DFT results

With LAK on r2SCAN geometries, we obtain for an In atom (bonded to 6 O; to 5 O without the defect; 2.70 Å from the defect) at interstitial H (charge -1; as a hydroxyl; nearest metals In at 2.5 Å, In at 2.7 Å, Zn at 2.7 Å, In at 2.7 Å and In at 2.9 Å) in low-density amorphous InGaZnO4 (5.53 g/cm³) (remark: such values missed their lab check, which had only other elements; a learned potential made the glass; metals trap two of the electrons, and in HSE06 such forms are almost never as stable as charge +1; includes a lasting rearrangement of the glass) a ¹¹⁵In nuclear quadrupole coupling constant (C_Q) of -200 MHz.